First-principles data

1. Ni3RhSi2(010) surface (Pmc21, no. 26), thickness t = 13.8 Å: SevenNet-l3i5 (machine-learned potential) surface energy per unit area 1.8 J m-2
2. ZnFe4W (F-43m, no. 216): DFT-PBEsol average DOS within approximately ±0.4 eV of the Fermi level 0.958 states/eV per atom, spin polarisation near the Fermi level -11.59 %, highest spin magnetic moment among all atomic sites 1.535 μ_B
3. C15 Rh2Yb, neutral Rh antisite on the Yb site (RhYb), 24-site supercell: DFT-PBEsol spin polarisation near the Fermi level -28.64 %, highest spin magnetic moment among all atomic sites 0.337 μ_B
4. ZnCa(11-20) surface (R-3m, no. 166), thickness t = 4.3 Å: DFT-PBEsol workfunction 3.1 eV
5. ordered TiTa0.5Nb1.5 (P-1, no. 2): vdW-DF-cx computed energy band gap 0.0 eV
6. TaPt2S3Se3 (Cm), sheet, 1 layer: r2SCAN+D3(BJ) (remark: doubtful) workfunction 4.7 eV
7. Al5Mo (R-3c, no. 167), Li substituting for Mo (LiMo), site fraction 1/8: r2SCAN+SOC average DOS within approximately ±0.4 eV of the Fermi level 0.278 states/eV per atom
8. Pd2MgAs(001) surface (Pnma, no. 62), thickness t = 5.6 Å: PET-MAD-S 1.6 (machine-learned potential) surface energy per unit area 1.1 J m-2
9. Cd4NaP3 (R-3m, no. 166): DFT-HSE06 mean atomic volume 23 Å3/atom
10. AuNaC2 (P4/mmm, no. 123): DFT-PBEsol mean atomic volume 18 Å3/atom
11. Cd2ZnSe3 (Cmc21), (110) surface, 8.2 Å film: DFT-r2SCAN ionization potential 6.1 eV
12. Nb3TaTi4Te4 (I4mm, no. 107): TM (remark: doubtful: it includes the strain energy of another functional's geometry) energy relative to the composition-weighted average of TiNbTe and TiTaTe in their P4/nmm forms -0.196 meV per atom
13. PuBr3 (Cmcm), neutral Br-on-Pu antisite, 24-atom cell: rVV10 total spin magnetic moment of the cell 23.31 μ_B, highest spin magnetic moment among all atomic sites 4.662 μ_B
14. Co3Pt5 (P4/mmm), (110) surface, 7.6 Å film: DFT-HSE06 (remark: doubtful: the cells may be in different spin or electronic states, so their differences needn't come from the stated change) average DOS within approximately ±0.2 eV of the Fermi level 0.298 states/eV per atom, spin polarisation near the Fermi level -10.58 %, highest spin magnetic moment among all atomic sites 2.558 μ_B
15. Zn3Au4Y (R-3m, no. 166): DFT (LDA) computed energy band gap 0.0 eV
16. VAgSrTe3 (P21/m, no. 11): DFT-r2SCAN (remark: doubtful: it includes the strain energy of another functional's geometry) E_f -0.9 eV/atom
17. PtCo3La2As4 (P-4m2, no. 115), neutral Co antisite on the As site (CoAs) (site 2 of 3), 30-site supercell: PBEsol+DMFT largest lasting magnetic moment of any d shell in the paramagnetic regime 1.368 μ_B, maximum instantaneous local moment of a d shell 1.746 μ_B
18. Mn2CoAl (F-43m), W substituting for Co, 25% W: BLYP (remark: doubtful: the moment doesn't fit the electron count, so bands are partly filled on this k-mesh) total spin magnetic moment of the cell 24.48 μ_B, highest spin magnetic moment among all atomic sites 2.949 μ_B
19. SrCa6 (R-3): DFT-HSE06 computed energy band gap 0.0 eV
20. Hf3SSe3Te2 (Cm, no. 8): HSE06+D3(BJ) computed energy band gap 0.4 eV
21. InZnLaCa (F-43m, no. 216): HISS average DOS within approximately ±0.2 eV of the Fermi level 0.342 states/eV per atom, avg. Fermi velocity v_F 6.290 10⁵ m/s
22. CoPt5 (P4/mmm): DFT-r2SCAN average DOS within approximately ±0.2 eV of the Fermi level 1.139 states/eV per atom, spin polarisation near the Fermi level -23.19 %, highest spin magnetic moment among all atomic sites 2.199 μ_B
23. Sc4YN5 (R-3m, no. 166): DFT (LDA) computed HOMO-LUMO energy gap ΔE_HL 0.000 eV
24. BaPdCuSi (R3m): DFT-PBEsol E_f -0.5 eV/atom